crystal & space group & system & observed & method & remark & result \\
\hline
SrLaTi2O6 & Pmn21 & neutral La-on-Sr antisite, 40-atom cell, from the pure elements & - & r²SCAN+SOC & doubtful: it includes the strain energy of another functional's geometry & ΔE_f -0.16 eV \\
In5Cl3I2 (0 1 0) surface & No. 12 & film thickness 4.8 Å & - & HSE & - & ⟨d_NN⟩ 2.943 Å; separation of the film's two opposite outermost atomic planes 2.788 Å; shortest interatomic distance d_min 2.765 Å \\
L12 Fe3Ga & - & Ti at the Ga position, Ti doping level: 25% & - & GGA-PBEsol & doubtful & density of electronic states g(E) within roughly 0.4 eV on either side of the Fermi level 0.893 states/eV per atom; spin polarization near the Fermi level -29.25 %; net spin magnetic moment per cell 25.47 Bohr magnetons; largest local spin magnetic moment μ_spin 2.231 Bohr magnetons \\
intermetallic Sr4Au6AlGa & No. 42 & - & - & r²SCAN & - & volume 25.4 Å³ per atom \\
barium palladium germanide BaPd6Ge4 & No. 187 & Sn at the Ge position (9-fold site), 1 of 12 replaced & - & r²SCAN+rVV10 & - & substitution energy E_sub 0.01 eV \\
Cd3Zn2S4Te & Imm2 & - & - & DD-r²SCANH & - & calculated largest energy gap near the Fermi level 1.711 eV; calculated energy gap between occupied and unoccupied states 1.711 eV \\
aluminum sulfide Al5S8 & No. 216 & (0 0 1) slab, film thickness 9.8 Å & - & r²SCAN+D3(BJ)-ATM & - & work function φ 6.27 eV \\
intermetallic Au3Cu2In (0 1 0) surface & No. 65 & film thickness 6.5 Å & - & r²SCAN & - & density of electronic states g(E) within roughly 0.2 eV on either side of the Fermi level 0.308 states/eV per atom \\
vanadium tin sulfide VSnS4 & No. 13 & neutral antisite S on the Sn sublattice, simulation box of 24 atoms & - & rVV10 & - & density of electronic states g(E) within roughly 0.4 eV on either side of the Fermi level 0.471 states/eV per atom; spin polarization near the Fermi level 28.51 %; net spin magnetic moment per cell 2.194 Bohr magnetons; largest local spin magnetic moment μ_spin 1.024 Bohr magnetons \\
SrGeP2O8 & C2/m & - & - & HSE & - & a 7.916 Å; lattice constant b 5.083 Å; cell parameter along the c axis 7.381 Å \\
Sn5Ge5Si6 & No. 1 & neutral antisite Sn on the Ge sublattice (site 1 of 5), simulation box of 32 atoms & - & PBEsol+D3(BJ) & - & calculated energy gap between occupied and unoccupied states 0.000 eV \\
W2Mo3S6Se4 & No. 8 & two-dimensional crystal, 1 ML & - & rVV10 & - & formation energy -0.70 eV per atom \\
In3Al4As4Sb3 & P1 & - & - & AM05 & - & calculated energy gap between occupied and unoccupied states 0.000 eV \\
niobium vanadium sulfide Nb2VS6 & No. 8 & - & - & GGA-PBEsol & doubtful: it includes the strain energy of another functional's geometry & formation energy -1.10 eV per atom \\
scandium zinc aluminum oxide ScZn3AlO6 & No. 160 & neutral O vacancy defect (site 2 of 6), simulation box of 33 atoms & - & r²SCAN & - & average outward breathing displacement of the defect's nearest neighbours -0.207 Å; maximum displacement of a host atom from its unrelaxed position 0.257 Å \\
Bi (10-11) surface & No. 194 & film thickness 7.7 Å & Bi (A7, R-3m): work function = 4.36 eV (photoelectric) & HSE & - & work function φ 4.36 eV \\
lead niobium oxide PbNbO3 & No. 221 & neutral Nb vacancy defect, simulation box of 40 atoms & - & r²SCAN & - & density of electronic states g(E) within roughly 0.4 eV on either side of the Fermi level 0.251 states/eV per atom \\
silver indium fluoride Ag5InF8 & No. 82 & neutral F interstitial, simulation box of 28 atoms & - & HSEsol & - & calculated largest energy gap near the Fermi level 1.033 eV; calculated energy gap between occupied and unoccupied states 0.756 eV; net spin magnetic moment per cell 1 Bohr magnetons; largest local spin magnetic moment μ_spin 0.431 Bohr magnetons \\
Sc4As3Se & No. 65 & I at the Se position, 1 of 4 replaced & - & r²SCAN & - & substitution energy E_sub 2.27 eV \\
lithium barium arsenide Li2BaAs2 & No. 139 & (1 0 0) slab, film thickness 6.7 Å & - & TM & doubtful: it includes the strain energy of another functional's geometry & specific surface energy 1.01 J m⁻² \\
intermetallic CaPd4Ga2Al & No. 166 & neutral Pd vacancy defect (14-fold site), vs. pure elements, 32 atoms/cell & - & vdW-DF-cx & doubtful: it includes the strain energy of another functional's geometry & ΔE_f 1.79 eV \\
intermetallic TaNi2Al3 (1 1 0) surface & No. 123 & film thickness 6.1 Å & - & r²SCAN & - & density of electronic states g(E) within roughly 0.2 eV on either side of the Fermi level 0.624 states/eV per atom \\
rubidium chloride RbCl & No. 160 & S at the Cl position (site 2 of 2), S doping level: 7.14% & - & LAK & doubtful: differences from other cells or methods may come from unequal k-meshes, smearings or other settings & largest local spin magnetic moment μ_spin 0.522 Bohr magnetons \\
intermetallic Co2Ni (0 0 1) surface & No. 141 & film thickness 10.3 Å & - & HSE & - & calculated E_g 0.00 eV \\
rhombohedral MoB2 & - & Cl at the B position (site 2 of 2), 1 of 16 replaced & - & r²SCAN & - & a 3.039 Å; cell parameter along the c axis 22.21 Å; average nearest-neighbor distance at the 3-coordinate dopant site 2.198 Å; per-atom volume change ΔV/V_0 8.201 % \\
tantalum niobium molybdenum carbide Ta4NbMo2C7 & No. 8 & - & - & r²SCAN+rVV10 & - & density of electronic states g(E) within roughly 0.4 eV on either side of the Fermi level 0.380 states/eV per atom \\
Rb5CoTeO2 & No. 123 & neutral Rb vacancy defect (10-fold site), simulation box of 36 atoms & - & PBEsol+SOC & - & net spin magnetic moment per cell 8.988 Bohr magnetons; largest local spin magnetic moment μ_spin 1.884 Bohr magnetons; maximum magnitude of the site-projected orbital moment 0.255 Bohr magnetons \\
HfZrMoRh & F-43m & Ag substituting for Rh, 1 in 8 & - & MACE-MPA-0 (machine-learned potential) & - & substitution energy E_sub 1.95 eV \\
In7P6Sb & No. 160 & neutral P vacancy defect (site 2 of 6), vs. pure elements, 42 atoms/cell & - & r²SCAN+D3(BJ)-ATM & doubtful: it includes the strain energy of another functional's geometry & ΔE_f 3.07 eV \\
RhNi4Al5 & P4/mmm & (110) surface, 8.2 Å film & - & SG4 & doubtful: it includes the strain energy of another functional's geometry & specific surface energy 1.94 J m⁻² \\
calcium lanthanum selenide CaLaSe2 & No. 141 & Br at the Se position, 1 of 16 replaced & - & r²SCAN & - & a 6.034 Å; cell parameter along the c axis 12.04 Å; average nearest-neighbor distance at the 6-coordinate dopant site 3.111 Å; per-atom volume change ΔV/V_0 0.128 % \\
Sr2PtNSb & No. 123 & Ca at the Sr position, 1 of 12 replaced & - & GGA-PBEsol & - & density of electronic states g(E) within roughly 0.4 eV on either side of the Fermi level 0.316 states/eV per atom \\